DFT results

When monoclinic RbGaBP<sub>2</sub>O<sub>9</sub>H (space group P2<sub>1</sub>/c) is calculated with DFT-r2SCAN, the formation energy from the elements is -2.32 eV atom⁻¹.
When tetragonal Ga<sub>4</sub>La<sub>3</sub>Cl (space group I4/mcm) is calculated with DFT-r2SCAN, the formation energy from the elements is -1.15 eV atom⁻¹.
We ran DFT-r2SCAN on monoclinic NiPS (space group P2<sub>1</sub>/c) and found that its formation energy from the elements is -0.36 eV atom⁻¹.
We ran DFT-r2SCAN on orthorhombic NaH<sub>2</sub>PO<sub>4</sub>·2H<sub>2</sub>O (space group P2<sub>1</sub>2<sub>1</sub>2<sub>1</sub>) and found that its formation energy from the elements is -1.55 eV atom⁻¹. Experimentally, it has a formation enthalpy of -2128.4 kJ/mol for NaH2PO4(H2O)2 (298 K).
When Mg2Co5SiB2 (space group P4/mbm) is calculated with DFT-r2SCAN, the formation energy from the elements is -0.28 eV atom⁻¹.
We ran DFT-r2SCAN on ZnIn4 (space group I4/mmm) and found that its formation energy from the elements is 0.06 eV atom⁻¹.
We ran r2SCAN+U on RbNpSbO6 (space group Imma) and found that its formation energy from the elements is -2.33 eV atom⁻¹.
We ran r2SCAN+U on SrCuPuO5 (space group C2/c) and found that its formation energy from the elements is -2.31 eV atom⁻¹.
When hexagonal In<sub>3</sub>IrLa<sub>3</sub>Ge<sub>2</sub> (space group P-62m) is calculated with DFT-r2SCAN, the formation energy from the elements is -0.84 eV atom⁻¹.
We ran r2SCAN+rVV10 on monoclinic SnCuBiTe<sub>3</sub> (space group P2<sub>1</sub>/m) and found that its formation energy from the elements is -0.16 eV atom⁻¹.
We ran r2SCAN+rVV10 on C2H2Cl2N2PbS2 (space group P212121) and found that its formation energy from the elements is -0.32 eV atom⁻¹.
When rhombohedral PuLa<sub>3</sub>Rb<sub>3</sub>S<sub>8</sub> (space group R-3m) is calculated with r2SCAN+rVV10, the formation energy from the elements is -2.10 eV atom⁻¹.